Compound & Case & Functional & Remark & min. signed Hirshfeld charge on one N atom [e] & Maximum Hirshfeld partial charge among the N atoms [e] & Hirshfeld charge on O [e] & Minimum N atomic spin population (Hirshfeld) & Highest N Hirshfeld spin population & Hirshfeld spin population on the O atom \\
\hline
gaseous N2O⁻ & doublet, anion of: nitrous oxide & ωB97X-D3(BJ) & the ion is at best metastable & -0.40 & -0.12 & -0.48 & 0.31 & 0.52 & 0.17 \\